Computed values

Formula; Space group; System; Functional; Remark; WF [eV]
rhombohedral AlInSe3; No. 160; 2D sheet, N = 2 layers; rVV10; doubtful; 6.16
ZrTi2C3; I4/mmm; (110) surface, 4.4 Å film; r2SCAN; -; 3.35
monoclinic Sc4CN; No. 12; (010) slab, 4.9 Å thin film; r2SCAN; -; 3.12
cubic Sc6Mg2O; No. 225; (111) slab, 5.2 Å thin film; r2SCAN; -; 3.94
tetragonal RuHf2Ge2; No. 127; (100) slab, 12.8 Å thin film; PBEsol; -; 4.13
rhombohedral V2TiC2; No. 166; (11-20) slab, 10.3 Å thin film; HSE03; -; 3.35
tetragonal SnTa2; No. 139; (001) slab, 9.0 Å thin film; r2SCAN; -; 3.99
hexagonal SnMn3; No. 194; (10-10) slab, 9.3 Å thin film; PBEsol; doubtful; 4.44
Au8Ge; I4/mmm; (110) surface, 6.2 Å film; r2SCAN; -; 5.13
tetragonal Ag5Sc4Mg; No. 123; (101) slab, 9.8 Å thin film; LDA; -; 3.82
cubic ZnIr2Hf; No. 225; (110) slab, 6.6 Å thin film; HSE06; -; 4.53
BaCaZn; P4/mmm; (110) surface, 8.2 Å film; r²SCAN+SOC; -; 2.63